Simulation summary

Crystal & Space group & System & Functional & Remark & Result \\
\hline
Ca2AgGa5 & P21/m & - & DFT-HSE06 & - & density of states within about 0.4 eV of the Fermi energy 0.251 states/eV per atom \\
Pd3PtIn4 & Im-3m & - & r2SCAN-L & - & density of states within about 0.4 eV of the Fermi energy 0.348 states/eV per atom; excess enthalpy over a mechanical mixture of Pm-3m PdIn and Pm-3m PtIn -4.409 meV per atom \\
Hf2MoPt & No. 225 & point defect Zr(Hf), 25% Zr doping & revTPSS & - & density of states within about 0.4 eV of the Fermi energy 0.442 states/eV per atom \\
Ca3Hf2TaN6 & No. 12 & point defect Zr(Hf), site fraction 1/6 & DFT-PBEsol & doubtful: it relaxed to a cell whose proportions differ from the given one's by over 8% & density of states within about 0.4 eV of the Fermi energy 0.155 states/eV per atom \\
CaCuSn & No. 62 & point defect V(Sn)^{0}, 24-atom supercell & DFT-r2SCAN & - & density of states within about 0.4 eV of the Fermi energy 0.418 states/eV per atom \\
Hf2PdAg3 & No. 99 & point defect Pt(Pd), site fraction 1/4 & DFT-r2SCAN & - & density of states within about 0.4 eV of the Fermi energy 0.381 states/eV per atom \\
YNiAlGa & No. 36 & - & DFT (LDA) & - & density of states within about 0.4 eV of the Fermi energy 0.450 states/eV per atom \\
Mg5Sb & No. 65 & point defect Sn(Mg) (site 2 of 3), site fraction 1/30 & DFT-PBEsol & - & density of states within about 0.4 eV of the Fermi energy 0.416 states/eV per atom \\